Computed values

Compound	Space group	Method	Energy above hull (E_hull) [meV atom⁻¹]	Atomisation energy per atom [eV atom⁻¹]	Crystal density [g/cm^3]	Formation energy with SOC [eV atom⁻¹]
Zn4MnTe5	I-4, tetragonal	r²SCAN+rVV10	13	2.80	5.52	-0.519